Calculated properties

* BH₂N(CH₃)₂ adsorbed on the Mo (110) facet: rev-vdW-DF2 (remark: this method missed its lab check on binding energies) adsorption free energy in the harmonic approximation at 200 °C and 10 Pa -1.17 eV, adsorption free energy in the harmonic approximation at 300 °C and 10 Pa -0.89 eV, adsorption free energy in the harmonic approximation at 400 °C and 10 Pa -0.61 eV
* Si₂H₆ adsorbed on the silicon-terminated (021) face of the C49 polymorph of TiSi₂ (a axis shortest, b axis longest): r2SCAN+rVV10//rev-vdW-DF2 (remark: the same calculation in rev-vdW-DF2 missed its lab check on binding energies) adsorption free energy in the harmonic approximation at 200 °C and 10 Pa 0.81 eV, adsorption free energy in the harmonic approximation at 300 °C and 10 Pa 1.05 eV, adsorption free energy in the harmonic approximation at 400 °C and 10 Pa 1.27 eV